monoclinic ZrO2 [P21/c, No. 14], Zr-site Co, charge -2, spin 3/2, about C1 symmetry, nucleus: O with 3 Zr at 2.11 to 2.21 Å and 1 Co at 2.23 Å, 2.23 Å from the atom with the most spin
functional: r²SCAN on HSE06 geometries
¹⁷O NQCC: -0.70 MHz
Voronoi atomic spin population ρ: 0.030 electrons

theta-Al2O3 [C2/m], Ga on Al's site next to Hf on Al's site, charge 0, spin 1/2, on the Al site with 4 O at a mean 1.77 Å and the Al site with 6 O at a mean 1.93 Å, about C1 symmetry, nucleus: O with 1 Al at 1.79 Å, 1 Ga at 1.87 Å and 1 Hf at 2.02 Å, 2.02 Å from the atom with the most spin
functional: r²SCAN on HSE06 geometries
remark: this charge is never the stable one
¹⁷O NQCC: -2.29 MHz
Voronoi atomic spin population ρ: 0.107 electrons

Hf1 O2 [Pca21, No. 29], Hf-site Ti, charge -1, spin 1/2, about C1 symmetry, nucleus: O with 1 Ti at 2.03 Å and 2 Hf at 2.10 Å, 2.03 Å from the atom with the most spin
functional: r²SCAN on HSE06 geometries
remark: the electron may be partly the host's own
¹⁷O NQCC: 1.79 MHz
Voronoi atomic spin population ρ: 0.010 electrons

Hf1 O4 Zr1 [Pc, No. 7], O-site C complexed with Hf-site Y, polar orthorhombic phase, Hf and Zr in alternate (001) planes, charge 0, spin 1/2, on the O site with 2 Hf and 2 Zr at a mean 2.19 Å, about C1 symmetry, nucleus: O with 1 C at 1.43 Å, 2 Zr at 2.17 to 2.22 Å and 2 Hf at 2.58 to 2.73 Å, 1.43 Å from the atom with the most spin
functional: r²SCAN on HSE06 geometries
remark: this charge is never the stable one
¹⁷O NQCC: -7.64 MHz
Voronoi atomic spin population ρ: 0.105 electrons